First-principles data

With r2SCAN+rVV10, we obtain for Pb_Ga in YGaAl2N4 (#6) (site fraction 1/4) a calculated widest gap near the Fermi level of 0.879 eV and a calculated gap between filled and empty levels of 0.228 eV. With B3LYP, we obtain for neutral Ge_Si in SnGeSi4N8 (#82) (28-site supercell) a calculated widest gap near the Fermi level of 4.535 eV and a calculated gap between filled and empty levels of 4.535 eV. With HSE06 hybrid DFT, we obtain for GaAl2BP4 (#156) a calculated widest gap near the Fermi level of 1.608 eV and a calculated gap between filled and empty levels of 1.608 eV. With GGA-PBEsol, we obtain for Se_Cl (site 1 of 2) in Na2CdSnCl6 (#146) (site fraction 1/24) a calculated widest gap near the Fermi level of 1.587 eV and a calculated gap between filled and empty levels of 0.222 eV. With r2SCAN+rVV10, we obtain for Y substituting for Te (site 3 of 3) in alpha-As2Te3 (C2/m) (1 in 18) a calculated widest gap near the Fermi level of 0.548 eV and a calculated gap between filled and empty levels of 0.000 eV. When undoped As2Te3 (C2/m) is measured, the band gap is 1.0 eV (298 K). Calculations on In2GaAlN4 (#111) with HSE06 hybrid DFT yield a calculated widest gap near the Fermi level of 1.919 eV and a calculated gap between filled and empty levels of 1.919 eV. Calculations on PdSnS (#29) with LC-ωPBE yield a calculated widest gap near the Fermi level of 3.779 eV and a calculated gap between filled and empty levels of 3.779 eV. With HSE06 hybrid DFT, we obtain for Hg_Ga in ordered Ga0.2Al0.8N (#87) (site fraction 1/4) (remark: doubtful: the run may have ended in a false, metastable or unconverged electronic or spin state) a calculated widest gap near the Fermi level of 3.213 eV, a calculated gap between filled and empty levels of 0.000 eV, a net spin moment of the cell of 0.250 μB and a largest spin moment on one atom of 0.046 μB.